Sr2MgAu4Ge3 (C222), Sn substituting for Ge (4-fold site), 1 in 9
functional: HSE06
DOS near E_F (about ±0.4 eV): 0.346 states/eV per atom

Sr2PtPd3 (R-3m), Ni_Pt, 1 in 4
functional: r2SCAN+rVV10
DOS near E_F (about ±0.4 eV): 0.448 states/eV per atom

Sr6AgCu (P-31c)
functional: SOGGA
DOS near E_F (about ±0.4 eV): 0.944 states/eV per atom

WVS4 (P-3m1), Se_S (site 1 of 4), 1 in 24
functional: r2SCAN+D3(BJ)
DOS near E_F (about ±0.4 eV): 0.152 states/eV per atom
spin polarization near the Fermi level: -52.12 %
net μ_spin per cell: 5.811 μ_B
highest spin moment of any atom: 0.956 μ_B

LaY2Pd9 (P4/mmm), neutral Pd vacancy (site 1 of 4), 24-atom cell
functional: r2SCAN
DOS near E_F (about ±0.4 eV): 0.344 states/eV per atom

Nb4AlB (P4/mcc)
functional: r2SCAN
DOS near E_F (about ±0.4 eV): 0.537 states/eV per atom

TaNb5C3 (R3), V_Nb[0] (site 2 of 3), 36-atom cell
functional: PBEsol
DOS near E_F (about ±0.4 eV): 0.563 states/eV per atom

CaHf2Ni9 (R-3m)
functional: r2SCAN
DOS near E_F (about ±0.4 eV): 0.870 states/eV per atom
spin polarization near the Fermi level: -26.17 %
highest spin moment of any atom: 0.309 μ_B

ZrW2Mo3N6 (P312)
functional: MS-PBEl
DOS near E_F (about ±0.4 eV): 0.437 states/eV per atom

Ba6Bi3O2 (I4/mmm), V_O[0], 33-atom cell
functional: r2SCAN
DOS near E_F (about ±0.4 eV): 0.463 states/eV per atom

Ti3MoAl2 (P-3m1)
functional: r2SCAN+SOC
DOS near E_F (about ±0.4 eV): 0.510 states/eV per atom

purple gold (AuAl2), Hf_Au, 12.5% Hf
functional: PBEsol
remark: doubtful: the k-mesh, or the interpolation on it, may be too coarse
DOS near E_F (about ±0.4 eV): 0.318 states/eV per atom

Pt2Si (I4/mmm)
functional: HSE12s
DOS near E_F (about ±0.4 eV): 0.209 states/eV per atom

CuPS (Pnma)
functional: MS-PBEl
DOS near E_F (about ±0.4 eV): 0.068 states/eV per atom

Zr4MoIn3 (P4/mmm)
functional: OFR2
DOS near E_F (about ±0.4 eV): 0.650 states/eV per atom

TaRhNi4 (F-43m), V_Ni[0], 24-atom cell
functional: HSE03
DOS near E_F (about ±0.4 eV): 0.706 states/eV per atom

Ca3Mn2CoRu3P6 (F222)
functional: SOGGA11
DOS near E_F (about ±0.4 eV): 0.569 states/eV per atom

L12 NbRu3 (Pm-3m), Zr substituting for Ru, 1 in 24
functional: WC
DOS near E_F (about ±0.4 eV): 1.100 states/eV per atom

ScZr2P (Cmcm), Se_P, 1 in 6
functional: HSE06
DOS near E_F (about ±0.4 eV): 0.616 states/eV per atom

InSbTe3 (P2/m)
functional: r2SCAN+D4
DOS near E_F (about ±0.4 eV): 0.335 states/eV per atom

Si7C (Cm), P_C (site 2 of 2), 1 in 4
functional: r2SCAN
DOS near E_F (about ±0.4 eV): 0.096 states/eV per atom

Mg2ZrPt3 (P-3m1)
functional: HSE06
DOS near E_F (about ±0.4 eV): 0.396 states/eV per atom

Ag2CuSn (Pm), Au_Cu (next to 6 Ag, 2 Cu and 4 Sn), 25% Au
functional: LDA
remark: doubtful
DOS near E_F (about ±0.4 eV): 0.256 states/eV per atom

Sr6Mg2N (Fm-3m)
functional: r2SCAN
DOS near E_F (about ±0.4 eV): 0.896 states/eV per atom